DFT results

r²SCAN+rVV10 predicts that the etch step (*O)SiF2(CH3) + HF(g) + H2O(g) → *OH + H2O(g) + SiF3(CH3)(g) (HF breaking the last Si-O back bond, with H2O as the proton's relay) on hydroxylated α-cristobalite SiO2(101) (4.9 OH/nm², single silanols) (1.63 nm² surface cell) has a pre-reaction highest occupied energy level of the slab with respect to vacuum of -8.14 eV, a slab conduction band minimum (CBM) including surface states, relative to vacuum, before reaction of -1.44 eV and a difference in outward supercell dipole between the transition state and the starting surface (TS minus surface) of -0.18 e Å.